Simulation summary

[ωB97M-V/SMD//B3LYP-D4] the aqueous oxidation of the Al-As bond of Al(OH)2(H2O)-AsH2 (a cluster model of AlAs) by Br2, 3 further explicit waters, etchant at 1 mol/L, multistep oxidation (remark: this method missed its lab check; no saddle was found, so a constrained structure stands in for it; includes the metal's uptake of water; the metal may hold too few waters): electronic energy of the first transition state relative to the separated reactants (As-Br forms and Br-Br breaks) = -62.7 kJ/mol, electronic energy of the second transition state relative to the separated reactants (As-O forms) = -287.1 kJ/mol
[r2SCAN+rVV10] (110) facet of CuCl, ligand transfer Cl* + SiI(CH3)3 → I* + SiCl(CH3)3, which hands I to a top Cu atom (originally bonded to 3 Cl), cell area 1.60 nm² (remark: the whole slab distorted, so it may not be the real surface): I-Cu distance at the transition state (a bond that the reaction forms) = 2.55 Å, Si-Cl distance at the transition state (a bond that the reaction forms) = 2.70 Å, Si-I distance at the transition state (a bond that the reaction breaks) = 3.07 Å, Cl-Cu distance at the transition state (a bond that the reaction breaks) = 2.57 Å, lower bound on the transition state's imaginary frequency = 102 cm-1
[r2SCAN+rVV10] rock salt Al0.75Sc0.25N with Ca on 4.17% of the cation sites and O on 4.17% of the anion sites, stress-free, one quasi-random Al34Sc12Ca2N46O2 cell: mean Bader charge of Al = 2.52 e, mean Bader charge of Sc = 1.90 e, mean Bader charge of Ca = 1.39 e, mean Bader charge of O = -1.59 e, mean Bader charge of N = -2.35 e
[transition-state theory on PBEsol with r2SCAN+rVV10's prefactor] a single Na adatom on bare Ge(100), with buckled dimers (p(2×2)) (remark: the same calculation in r2SCAN+rVV10 missed its lab check on barriers; it lies within the top layers, so is no ordinary adatom): rate per path of hopping in the easiest direction (25 °C) = 5.5e+10 s⁻¹
[transition-state theory on RPBE with r2SCAN+rVV10's prefactor] a single Pd adatom at a close-packed step of Al(100) (remark: the same calculation in r2SCAN+rVV10 missed its lab check on barriers): rate per path of hopping on the terrace (25 °C) = 7.7e-05 s⁻¹, rate per path of hopping on the terrace (100 °C) = 0.17 s⁻¹, rate per path of hopping on the terrace (250 °C) = 1100 s⁻¹, rate per path of hopping on the terrace (400 °C) = 140000 s⁻¹
[rev-vdW-DF2] (2×2)-O/Ru(0001), 0.25 ML in hcp hollow sites, band of the symmetric Ru-C stretch of CH bonded to two C and Ru (one mode per cell) at the reacting site after the step RuCp2 → Ru(C5H5)* + C5H5*, simulation cell of 1.0 nm² (remark: not checked against measurements; another conformer than in r2SCAN+rVV10; the product may have lower forms): infrared intensity (per cell, field normal to the surface) = 1.9 km/mol
[DFT (r2SCAN)] cobalt disilicide [Fm-3m], cleavage along a (111) plane doped with In at Si sites, C1 fluorite type, In density 2.05 nm⁻² (1/4 planar primitive cells), cell kept neutral, split between atomic planes 1.53 Å apart, Si as the outermost layer on each side (remark: not checked against measurements): change in the rigid work of separation per In atom (from the pure crystal's) = -1.05 eV, peak traction (in rigid separation) = 26.6 GPa, relative change in the peak traction (from the pure crystal's) = -13.5 %
[B3LYP-D4/C-PCM] second intermediate in the aqueous cleavage of the Sn-O bond of Sn(OH)3-OIn(OH)2(H2O) (a cluster model of an oxide of In, Ga, Zn or Sn, such as IGZO or ITO) by HF with H3O⁺, 3 further explicit waters, etchant at 1 mol/L, its parts already together, a path on which the metal first binds the new group; at this point: with the bond whole and a new group other than water on the metal: Sn-O distance (bond to the leaving group) = 2.477 Å, Sn-F distance (new bond) = 2.019 Å, angle between the new bond and the bond to the leaving group = 79 degrees
[DFT (PBEsol)] hydroxylated monoclinic HfO2(-111) with terminal and bridging OH densities of 2.3 and 2.3 nm⁻² respectively, band of the O-H stretch of hydrogen-bonded OH bonded to two Hf (the 2nd highest in wavenumber of 3 such; one mode per cell) at the reacting site after the step O-H* + TiCl4 → O-TiCl3* + HCl, simulation cell of 1.3 nm² (remark: not checked against measurements; the product may have lower forms; rough, from few k-points): infrared intensity (per cell, summed over both in-plane directions) = 2300 km/mol
[r2SCAN with HSE06 band edges] ordered In0.25Al0.75As [P-43m], substitutional Cr on the Al site, alloy with ordered site occupancies (remark: this method missed its lab check on levels): zero phonon line (hole capture at charge -1) = 1.20 eV, relaxation energy (hole capture at charge -1) = 0.15 eV, mean phonon energy (hole capture at charge -1) = 26 meV, lower bound on the Huang Rhys factor (hole capture at charge -1) = 5.9, classical barrier to nonradiative capture (hole capture at charge -1) = 1.82 eV, emission width at 300 K (hole capture at charge -1) = 0.22 eV
[DFT (r2SCAN)] P at the Σ11 (332)[1-10] symmetric tilt grain boundary in fcc Cu, substituting on the most open Cu site, one solute atom per 1.20 nm² (remark: this method missed its lab check): segregation energy from a substitutional site in bulk Cu (negative if bound) = -0.16 eV
[DFT (LDA)] layered hexagonal AlN co-doped with 4.17 cat% B and 4.17 cat% Lu, held flat, fully relaxed, single Al44B2Lu2N48 SQS (remark: not checked against measurements): energy relative to the wurtzite phase = 217.7 meV per formula unit